DFT results

Calculations on MeOH adsorbed on Si(100)-(2×1), with one NH2 and one H on each dimer, and every NH2 on the same side of the row (coverage 0.85 per nm², intact) with r2SCAN+rVV10 (remark: not checked against measurements) yield an E_ads (negative for stable adsorption) of -0.60 eV.

With DFT-r2SCAN, we obtain for interstitial O in Zr (P63/mmc) (under 1 bar each of H2O and H2, if no compound forms) (remark: this method missed its lab check on heats of solution; beyond the dilute limit, so only a formal value) a log₁₀ ceq (dissolved O atoms per host atom, T = 100 °C) of 48.4, a log₁₀ ceq (dissolved O atoms per host atom, T = 400 °C) of 26.0 and a log₁₀ ceq (dissolved O atoms per host atom, T = 800 °C) of 15.7.

Calculations on surface-bound Mo(C₆H₆)₂ on silicon-terminated tetragonal MoSi₂(112) with rev-vdW-DF2 yield a r_max(Mo–C), adsorbate-internal bonds of 2.36 Å and a d_max(C-C) within the adsorbate of 1.43 Å.

With scalar-relativistic PBE0, we obtain for the isolated neutral He–Al diatomic system (lowest electronic state found, relative to the separate atoms) (remark: not checked against measurements) an interatomic potential at 1.2 Å of 4.494 eV, an interatomic potential at 1.3 Å of 3.128 eV, an interatomic potential at 1.4 Å of 2.245 eV, an interatomic potential at 1.5 Å of 1.655 eV, an interatomic potential at 1.6 Å of 1.243 eV and an interatomic potential at 1.8 Å of 0.722 eV.

With LAK on r2SCAN geometries, we obtain for a Ga atom (bonded to 4 O; 2.46 Å from the defect) at an O vacancy (charge 0; the missing O was bonded to 1 In and 2 Ga; nearest metals In at 1.6 Å, Ga at 1.6 Å, Ga at 2.5 Å, Ga at 3.3 Å and Ga at 3.6 Å) in a-InGaZnO₄ at a low density of 4.75 g/cm³ (remark: such values missed their lab check; a learned potential made the glass; includes a lasting rearrangement of the glass) a ⁷¹Ga QCC (C_Q) of 29.6 MHz.

Calculations on an O atom (neighbours In at 2.14 Å (which has 6 O), In at 2.15 Å (4 O), In at 2.22 Å (6 O); 2.65 Å from the defect) at interstitial H (charge -1; as H on metal; nearest metals Zn at 1.7 Å, In at 1.8 Å, Zn at 3.0 Å, In at 3.2 Å and In at 3.3 Å) in amorphous oxide of In and Zn in the atomic ratio 2:1 with r2SCAN ΔSCF (remark: not checked against measurements; a learned potential made the glass; usually not the lowest form at this charge; without the cell's charged background, about 0.2 eV higher per unit of positive charge) yield an O 1s core-level binding energy shift relative to the O average in the defect-free film of 0.03 eV.

With ωB97X-D3(BJ), we obtain for gaseous GaMe2(OMe) (name: methoxodimethylgallium) a center-to-ligand Ga-C separation of 1.954 Å, a d(Ga–O) of 1.798 Å, a C–Ga–C valence angle of 131 degrees, a C-Ga-O bond angle (min.) of 113 degrees and a θ_max(C–Ga–O) of 116 degrees.

Calculations on an O atom (bonded to 3 Ga; 3.38 Å from the defect) at an O vacancy holding one H (charge -1; as H on metal; the missing O was bonded to 3 Ga; nearest metals Ga at 1.6 Å, Ga at 1.8 Å, Ga at 2.1 Å, Ga at 3.4 Å and Ga at 3.4 Å) in amorphous oxide of Ga and Zn in the atomic ratio 5:1 with DFT-r2SCAN (remark: such values missed their lab check; a learned potential made the glass; metals trap two of the electrons, and in HSE06 such forms are almost never as stable as charge +1) yield a ¹⁷O quadrupole coupling constant (C_Q) of 5.76 MHz and a η (EFG) of 0.41.

With DFT-r2SCAN, we obtain for interstitial Ta in 3C-SiC (F-43m) (remark: the spin is unsure; a lower state may be missing) a number of unpaired electrons per defect of charge +5 of 0.0, a number of unpaired electrons per defect of charge +4 of 1, a number of unpaired electrons per defect of charge +3 of 0.0, a number of unpaired electrons per defect of charge +2 of 1, a number of unpaired electrons per defect of charge 0 of 1 and a m_loc(Ta), q = +4, PAW-sphere projection of 0.16 μ_B.

With scalar-relativistic ωB97M-V, we obtain for the isolated neutral C–I diatomic system (lowest electronic state found, spin-unrestricted) (remark: unlike r2SCAN's) a number of excess majority-spin electrons at a distance of 0.8 Å of 1.

With DFT-PBEsol, we obtain for a substitutional hafnium impurity at the scandium site (HfSc) in L12 ScAl₃ (Pm3̄m, no. 221) (remark: not checked against measurements) a ΔE^f (hydrostatic, ΔV/V0 = -1.5%) of -13 meV, a ΔE^f (hydrostatic, ΔV/V0 = +1.5%) of 14 meV, a formation energy shift under -2% in-plane biaxial strain on (001) of -29 meV, a formation energy shift under +2% in-plane biaxial strain on (001) of 26 meV, a change in defect formation energy at -1% strain under uniaxial stress along [100] of -6 meV and a change in defect formation energy at +1% strain under uniaxial stress along [100] of 5 meV.

Calculations on the aqueous cleavage of the Si-O bond of SiF3-OSi(OH)3 (a cluster model of SiO2) by water (helped by H3PO4) (3 further explicit waters, etchant at 1 mol/L, associative path) with r2SCAN-D4/SMD//B3LYP-D4 (remark: this method missed its lab check; in ωB97M-V/SMD it lies below a neighboring minimum, so is no barrier from that side) yield a free energy at 25 °C of the third activated complex (2 hydrogen transfers) with the separated reactants taken as zero of 10.1 kJ/mol.

Calculations on a substitutional vanadium impurity at the yttrium site in bixbyite Y₂O₃ (on the 24d site with 6 O neighbours at a mean 2.28 Å) with DFT-HSE06 (remark: less sure for a partly filled d or f shell; the host's gap may be too narrow; this method missed its lab check) yield a charge-state transition level (2+/+) referenced to the VBM of 2.00 eV, a charge-state transition level (2+/+) under the CBM of 3.65 eV, a charge-state transition level (+/0) referenced to the VBM of 2.65 eV, a charge-state transition level (+/0) under the CBM of 3.00 eV, a charge-state transition level (0/-) referenced to the VBM of 4.29 eV and a charge-state transition level (0/-) under the CBM of 1.37 eV.

Calculations on one H2 molecule in bond-switch-generated a-SiO₂ of normal density (at one cell's bottleneck, in a ring of 9 Si and 9 O atoms, centred 2.13 Å from the nearest atom of the undisturbed glass, closest contact H to O 2.24 Å) with r2SCAN+rVV10 (remark: the glass is a bond-switching model) yield a jump length across the barrier of 6.0 Å, a maximum net displacement of a glass atom in the jump over the barrier of 0.0 Å, an ETS − E(shallower site) for that single hop at coarser settings of 0.53 eV and a single-hop migration barrier from the deeper site (coarser settings) of 0.53 eV.

With HSE06 on r2SCAN geometries, we obtain for the coherent twin boundary on (111) in ZnS (F-43m) (a rotation twin, under 2% compressive biaxial strain in the plane, repeated every 34 Å) (remark: not checked against measurements) a calculated bandgap of the fault-free crystal of 3.410 eV.

With PBEsol ΔSCF on r2SCAN+rVV10 geometries, we obtain for a Ru atom (in O4Ru; bonded to 4 O, and to Si and 2 Ti of the surface) of reacted RuO4 (split into O3Ru (on Si and Ti) and O (on Si and Ti)) on pristine C54 TiSi₂(001) (coverage 0.64 per nm²) (remark: its lab check passed, but had no case like this; the thin slab distorts; the surface is metastable, as it has a lower form; its calibration, in a metal, may not carry over; other products may be lower; less sure for a transition metal in a compound) a Ru 3d5/2 binding energy (referenced to the Fermi level, calibrated to one measured line) of 279.66 eV.

With DFT-r2SCAN, we obtain for chromium diffusion via vacancies in Al₂Cu (I4/mcm, no. 140) (on Al's site, paired with a vacancy of Al) a QTAIM (Bader) net atomic charge of Cr at the saddle point of 0.46 e, a μ(Cr) at the transition state of 3.61 μ_B, a relaxation volume at the saddle point of -1.0 Å^3, a minimum Cr-Cu distance at the transition state of 2.64 Å and a minimum Cr-Al distance at the transition state of 2.70 Å.

Calculations on the gas-phase reaction MoOCl3 → MoOCl2 + Cl with PBE0-D3(BJ) yield a BDE at 298 K of 325.8 kJ/mol and a ΔS_rxn at 298 K and 1 bar of 128 J/(mol K).

Calculations on single Re atom on freestanding pristine monolayer PtSe₂ in the 1T phase with RPBE on r2SCAN+rVV10 geometries (remark: not checked against measurements; may not be converged) yield an energy barrier for passing through the monolayer from its lowest-energy site of 1.16 eV.

With r2SCAN-D4/SMD//B3LYP-D4, we obtain for the aqueous cleavage of the Si-N bond of Si(NH2)2-NH in the ring Si(NH2)2NH(SiH2NH)2 (a cluster model of silicon nitride) by HF with H3O⁺ (3 further explicit waters, etchant at 1 mol/L, its parts already together, associative path) (remark: this method missed its lab check; probably overstates the barrier, as another protonated group would leave first; another path, with a much lower barrier, may be taken instead; ωB97M-V's Si-N barriers are far below those from measured etch rates) a free energy of activation ΔG_act (25 °C, max. rise from reactants or any prior minimum) of 23.0 kJ/mol and a base-10 logarithm of the per-bond Eyring rate in s⁻¹ at 25 °C and a pre-associated etchant concentration of 1 mol L⁻¹ of 8.8.

Calculations on a gallium-site vacancy (VGa) in monoclinic Ga₂O₃ (on the Ga site with 4 O neighbours at a mean 1.84 Å, net spin 2 μB at charge -1 and 1 μB at charge -2, in a metastable form at charge -1) with HISS (remark: one charge is never the lowest (negative U); from an extrapolated curve; such barriers missed their lab check, and real ones can be far lower) yield a classical electron capture barrier at charge -1 from the configuration coordinate diagram of 0.48 eV.

With r2SCAN-D4//ωB97X-D3(BJ), we obtain for gaseous SiMe3(NHtBu) (name: (tert-butylamino)trimethylsilane) (remark: not checked against measurements) a vertical ionization energy of 7.92 eV and an adiabatic ionization energy (AIE) of 7.56 eV.

With ωB97X-D3(BJ), we obtain for gaseous Mo(CO)4(PF3)⁻ (doublet, anion of: tetracarbonyl(trifluorophosphine)molybdenum) a Hirshfeld charge q(Mo) of 0.05 e, a Hirshfeld partial charge on each coordinated CO of -0.21 e, a q_Hirshfeld(PF3) of -0.24 e, an integrated spin density on the Mo atom (Hirshfeld partitioning) of 0.38, a Hirshfeld spin population per carbonyl ligand of 0.16 and a Hirshfeld spin population on the trifluorophosphine ligand of -0.01.

Calculations on interstitial oxygen in amorphous indium gallium zinc oxide (In:Ga:Zn = 4:1:1) (at a site where it rests at charge 0 as a peroxide ion, with O bonded to Zn at 2.08 Å, In at 2.16 Å, and O bonded to In at 2.18 Å, In at 2.31 Å, Zn at 2.36 Å) with HISS (remark: a learned potential made the glass; not checked against measurements, and a related check on crystals missed; a single hole may be bound too weakly; one site in one model) yield a charge-state transition level (0/-) under the CBM of 0.39 eV, a charge-state transition level (-/2-) under the CBM of 1.36 eV, a charge-state transition level (0/-) referenced to the VBM of 2.71 eV and a charge-state transition level (-/2-) referenced to the VBM of 1.74 eV.